{"formula": "electron-impact ion-pair formation from gas-phase NbI₂ giving NbI⁺ and I⁻", "xc": "B2GP-PLYP-D3(BJ)//ωB97X-D3(BJ)", "remark": "not checked against measurements", "thermochemical threshold energy at 0 K [eV]": 7.67}
{"formula": "an isolated pair of neutral Ca and Re atoms", "case": "lowest electronic state found, head-on collision, by centre-of-mass energy", "xc": "scalar-relativistic Hartree-Fock", "remark": "not checked against measurements", "distance of closest approach (at 300 eV) [Å]": 0.849, "distance of closest approach (at 1000 eV) [Å]": 0.617, "distance of closest approach (at 3000 eV) [Å]": 0.4376}
{"formula": "ZnInGaO₄", "sg": "R3m", "case": "Ge_Ga", "xc": "DD-RSH-CAM", "distance from the Ge atom to its nearest neighbour, O (charge +1) [Å]": 1.82, "displacement of the Ge atom from the lattice site (charge +1) [Å]": 0.00}
{"formula": "amorphous HfO₂ film surface with an areal OH density of 6.7/nm²", "case": "reaction [C6H13S]* + Hf(NMe2)4 → NMe2* + [C6H13S]Hf(NMe2)3 (Hf(NMe2)4 = tetrakis(dimethylamido)hafnium) at a full inhibitor layer of hexanethiol (bound by HexSH + OH* → C6H13S* + H2O; 4.2 per nm²), less one molecule per cell,, supercell area 1.19 nm², p_gas = 10 Pa", "xc": "transition-state theory on r2SCAN+rVV10", "remark": "not checked against measurements; from a constrained structure, not a true saddle; in the adsorbed product the ligand only bridges to the surface; one patch of a glass that a learned potential made; the constraint may raise the top; with estimated vibrations", "log10 of the reverse rate constant in s⁻¹ (250 °C)": 9.6}
{"formula": "clean Si0.5Ge0.5(001)-2×1", "case": "band of the antisymmetric Ge-H stretch of GeH3 bonded to Si (one mode per cell) at the reacting site after the step GeH4(g) → GeH3* + H* (at the two atoms of one dimer (bare Si and bare Si)), A_cell = 2.5 nm²", "xc": "rev-vdW-DF2", "remark": "the product may have lower forms", "mean length of the stretching bonds [Å]": 1.542}
{"formula": "gaseous Si(OH)3", "case": "name: trihydroxosilicon", "xc": "ωB97M-V without VV10//ωB97X-D3(BJ)", "dipole moment [D]": 1.44}
{"formula": "perovskite SrTiO3 with 1 In for Ti and 1 F for O in 4 formula units", "case": "lowest arrangement found, stress-free, space group P1, pseudocubic axes a ≤ b ≤ c, single domain at 0 K and fixed strain", "xc": "r2SCAN+rVV10 with PBEsol's Born charges and ε∞", "remark": "this method missed its lab check; a very soft mode makes the permittivity uncertain along one axis; the cell is polar, so this may be a frozen ferroelectric's response; omits the quantum motion that keeps real SrTiO3 non-polar", "lowest principal static permittivity": 41.5, "middle principal static permittivity": 50.6, "highest principal static permittivity": 109}
{"formula": "interstitial H in amorphous In-Ga-Zn-O with an In:Ga:Zn atomic ratio of 5:1:6", "case": "162-atom supercell, sample 6", "xc": "r2SCAN + transition-state theory", "remark": "a learned potential made the glass; the activation energy is too high, to judge by measurements", "log10 of the defect's diffusivity in cm²/s (charge +1, at 100 °C)": -15.4, "log10 of the defect's diffusivity in cm²/s (charge +1, at 200 °C)": -12.4, "log10 of the defect's diffusivity in cm²/s (charge +1, at 300 °C)": -10.5, "log10 of the defect's diffusivity in cm²/s (charge +1, at 400 °C)": -9.1}
{"formula": "CH₃CO* + O* -> CH₂CO* + OH* on Co (0001)", "xc": "RPBE//rev-vdW-DF2", "activation barrier from the separately adsorbed reactants [eV]": 1.28}
{"formula": "bare Si(100), with buckled dimers (p(2×2))", "case": "one impact of a neutral 15 eV Ar atom, incident along the normal, on a line that passes 1.79 Å from Si at the top and 0.84 Å from Si 1.4 Å below the top, slab at 0 K, at the moment of the greatest force on the projectile", "xc": "r2SCAN", "remark": "not checked against measurements; one trajectory, not a mean", "potential energy (relative to the slab at rest and the projectile far away) [eV]": 5.70}
{"formula": "NiAl(110) surface carrying 1.1 F atoms per nm² on its terrace", "case": "etch step *AlF2 + *F → AlF3(g) (the Al is an adatom, and takes F from the terrace), A = 0.92 nm² per surface cell", "xc": "rev-vdW-DF2//r2SCAN+rVV10", "remark": "not checked against measurements; another form of the site takes a further ligand with no barrier", "reaction energy (to the separated products) [eV]": 1.11, "reaction energy (to the adsorbed products, before desorption) [eV]": -0.20, "reaction energy (to the adsorbed product in its lowest form found) [eV]": -0.74}
{"formula": "CH₃CH₂CH₃ surface species on a NiSi₂(111) slab with silicon termination", "xc": "rev-vdW-DF2", "remark": "this method missed its lab check", "adsorption energy (negative if bound) [eV]": -0.29, "formation energy (against CH4(g) and H2(g)) [eV]": 1.05}